Simulation summary

Within r²SCAN+SOC, Nb6VTi [P4/mmm, no. 123] is found to have a density of states within about 0.2 eV of the Fermi energy of 1.622 states/eV per atom.